Mn-Ir-Ga compound MnIr2Ga4 in R-3m, No. 166 | GGA-PBEsol | density 11.47 g/cm³ | mean distance to the nearest neighbour 2.522 Å | lattice constant a 4.221 Å | lattice constant c 20.21 Å | mean distance from the Ga site to its first shell of neighbours 2.723 Å
RePtS2Se2 in Cm, No. 8 | r2SCAN+D3(BJ) | density 8.469 g/cm³ | mean distance to the nearest neighbour 2.383 Å | lattice constant a 12.46 Å | lattice constant b 3.541 Å | lattice constant c 5.942 Å | β of the conventional cell 115.5 °
CBrN in Pmmn, No. 59 | HSE06+D3 | density 2.448 g/cm³ | mean distance to the nearest neighbour 1.363 Å | lattice constant a 4.142 Å | lattice constant b 6.044 Å | lattice constant c 5.740 Å | mean distance from the Br site to its first shell of neighbours 1.777 Å; vs measured: density 2.015 g/cm³ (293 K)
LiTePSe in R3m, No. 160 | r²SCAN | density 3.816 g/cm³ | mean distance to the nearest neighbour 2.498 Å | lattice constant a 4.450 Å | lattice constant c 18.61 Å | mean distance from the Li site to its 4 nearest neighbours 2.652 Å
Co-Cu compound Co3Cu in Pmmn, No. 59 | GGA-PBEsol | density 9.402 g/cm³ | mean distance to the nearest neighbour 2.457 Å | lattice constant a 4.018 Å | lattice constant b 4.934 Å | lattice constant c 4.282 Å | mean distance from the Co site to its 12 nearest neighbours 2.466 Å
beryllium zinc selenide Be4ZnSe5 in I-4m2, No. 119 | HSE | density 4.541 g/cm³ | mean distance to the nearest neighbour 2.258 Å | lattice constant a 3.703 Å | lattice constant c 26.48 Å | mean distance from the Se site to its 4 nearest neighbours 2.278 Å
Sb5Se2 in I4/mmm | rVV10 | density 5.971 g/cm³ | mean distance to the nearest neighbour 2.905 Å | lattice constant a 4.208 Å | lattice constant c 24.08 Å | mean distance from the Sb site to its first shell of neighbours 3.705 Å
La-Ag-Zn-Al compound La4AgZn2Al in C2, No. 5 | GGA-PBEsol | density 6.597 g/cm³ | mean distance to the nearest neighbour 3.191 Å | lattice constant a 9.139 Å | lattice constant b 15.78 Å | lattice constant c 9.133 Å | β of the conventional cell 109.7 °
Hg3STe2 in P1, No. 1 | HSE | density 7.548 g/cm³ | mean distance to the nearest neighbour 2.524 Å | lattice constant a 4.708 Å | lattice constant b 8.192 Å | lattice constant c 11.16 Å
CeNiCd in P-62m | GGA-PBEsol | density 8.736 g/cm³ | mean distance to the nearest neighbour 2.767 Å | lattice constant a 7.290 Å | lattice constant c 3.857 Å | mean distance from the Ni site to its 9 nearest neighbours 2.842 Å
titanium niobium carbide Ti3Nb3C4 in P3m1, No. 156 | GGA-PBEsol | density 6.177 g/cm³ | mean distance to the nearest neighbour 2.114 Å | lattice constant a 3.097 Å | lattice constant c 15.22 Å | mean distance from the Nb site to its first shell of neighbours 2.216 Å
elemental iodine (I) in I4/mmm, No. 139 | r2SCAN+rVV10 | density 5.503 g/cm³ | mean distance to the nearest neighbour 3.210 Å | lattice constant a 3.210 Å | lattice constant c 7.432 Å | mean distance from the I site to its 4 nearest neighbours 3.210 Å; vs measured: I2 (Cmce): density 4.94 g/cm³
copper chromium telluride CuCrTe2 in Cm, No. 8 | r²SCAN (remark: not the ground state) | density 6.461 g/cm³ | mean distance to the nearest neighbour 2.585 Å | lattice constant a 7.010 Å | lattice constant b 4.071 Å | lattice constant c 7.085 Å | β of the conventional cell 109.5 °
Ge2ZnS2Te in P-3m1, No. 164 | r²SCAN | density 5.385 g/cm³ | mean distance to the nearest neighbour 2.703 Å | lattice constant a 3.895 Å | lattice constant c 9.445 Å | mean distance from the Zn site to its 6 nearest neighbours 2.623 Å
Ta-Ag compound TaAg8 in I4/mmm, No. 139 | r²SCAN | density 11.00 g/cm³ | mean distance to the nearest neighbour 2.848 Å | lattice constant a 10.46 Å | lattice constant c 2.881 Å | mean distance from the Ag site to its 10 nearest neighbours 2.860 Å
CaMgPb2P4 in Ama2 | r²SCAN | density 4.310 g/cm³ | mean distance to the nearest neighbour 2.581 Å | lattice constant a 8.555 Å | lattice constant b 8.778 Å | lattice constant c 12.37 Å